Computed values

We ran r2SCAN on Fe2Si3 (P-4c2) and found that its theoretical band gap is 0.26 eV.

When hexagonal MnPtGa is calculated with r2SCAN, the theoretical band gap is 0.00 eV.

When Li2ZnSiSe4 (Pc) is calculated with QSGW, the theoretical band gap is 5.05 eV.

We ran HSE06 on LiMnF<sub>4</sub> (P2<sub>1</sub>/c) and found that its theoretical band gap is 4.35 eV.

We ran r2SCAN on La<sub>8</sub>Co<sub>2</sub>Si<sub>5</sub> (P1) and found that its theoretical band gap is 0.00 eV.

When tetragonal PbTiO<sub>3</sub> (P4mm) is calculated with HSE06, the theoretical band gap is 3.06 eV.

We ran r2SCAN on Sc9Be4Si8Te3 (P-62m) and found that its theoretical band gap is 0.00 eV.

When Na<sub>2</sub>CdS<sub>2</sub> (Ibam) is calculated with GW (G₀W₀@r2SCAN), the theoretical band gap is 3.41 eV.

We ran HSE06 on TlIn2F7 (Cmmm) and found that its theoretical band gap is 5.17 eV.

When Tl<sub>3</sub>TmTe<sub>6</sub> (Cm) is calculated with HSE06 (remark: 4f levels left out), the theoretical band gap is 0.26 eV.

We ran HSE06+D3 on Y<sub>2</sub>Pt<sub>2</sub>GeI (R-3m) (spin-paired calculation) and found that its theoretical band gap is 0.00 eV.

We ran HSE06 on Ta<sub>3</sub>PoI<sub>7</sub> (P3m1) and found that its theoretical band gap is 1.07 eV.

When BeClF (P21/c) is calculated with r2SCANh, the theoretical band gap is 7.99 eV.

We ran HSE06 on baddeleyite-type ScOF and found that its theoretical band gap is 6.45 eV.

We ran r2SCAN on Li<sub>3</sub>FeN<sub>2</sub> (Cm) and found that its theoretical band gap is 1.34 eV.

When Os<sub>2</sub>BeSi (Fm-3m) is calculated with PBE, the theoretical band gap is 0.00 eV.

When ZrH (Fm-3m) (spin-paired calculation) is calculated with r2SCAN, the theoretical band gap is 0.00 eV.

We ran PBE on AlCrF<sub>6</sub> (Fm-3m) and found that its theoretical band gap is 2.05 eV.

We ran HSE06 on EuHgBi<sub>2</sub> (I4/mmm) and found that its theoretical band gap is 0.00 eV.

We ran HSEsol on wurtzite AlAs (P6<sub>3</sub>mc) and found that its theoretical band gap is 2.33 eV. As measured, AlAs (F-43m) has a band gap of 2.2 eV (0 K).

When ZnSeO<sub>4</sub>·H<sub>2</sub>O (C2/c) is calculated with r2SCAN, the theoretical band gap is 3.68 eV.

We ran r2SCAN on CoFeF<sub>7</sub> (P-1) and found that its theoretical band gap is 0.42 eV.

When TlS (Cmce) is calculated with HSE06, the theoretical band gap is 0.95 eV. Measurements on TlS (I4/mcm) find a band gap of 0.9 eV.

When 9R-BaMnO3 (R-3m) is calculated with HSE06, the theoretical band gap is 3.62 eV.

We ran HSE06 on Co<sub>5</sub>Se<sub>4</sub>I<sub>2</sub> (P-4m2) and found that its theoretical band gap is 1.90 eV.

When PbEu<sub>2</sub>SnTe<sub>4</sub> (P4/mmm) is calculated with r2SCAN+rVV10, the theoretical band gap is 0.17 eV.

When LiMgBN<sub>2</sub> (R3m) is calculated with HSE06, the theoretical band gap is 3.84 eV.

We ran HSE06 on Cs<sub>2</sub>LiMnH<sub>6</sub> (P-3m1) and found that its theoretical band gap is 2.75 eV.

When tetragonal Na<sub>3</sub>SbS<sub>4</sub> is calculated with HSE06, the theoretical band gap is 3.12 eV.

We ran GW (G₀W₀@r2SCAN) on Ca<sub>2</sub>AlAsS<sub>2</sub> (R3m) (start: r²SCAN) and found that its theoretical band gap is 2.67 eV.

When LiCa2AlSn2 (P21/m) (no spin) is calculated with PBE, the theoretical band gap is 0.00 eV.

We ran r2SCAN on LaV<sub>2</sub>Si<sub>2</sub>C (P4/mmm) and found that its theoretical band gap is 0.00 eV.